Compound & System & Functional & Remark & ¹⁷O C_Q [MHz] & EFG asymmetry parameter η \\
\hline
amorphous mixed oxide of indium, gallium and zinc in the atomic proportions 1:4:1 & O atom (bonded to 1 In, 1 Ga and 2 Zn; 3.92 Å from the defect) at interstitial H (charge +1; as a hydroxyl; nearest metals Ga at 2.3 Å, In at 2.5 Å, In at 2.5 Å, Ga at 2.6 Å and Ga at 2.8 Å) & r2SCAN & such values missed their lab check; a learned potential made the glass & 4.26 & 0.29 \\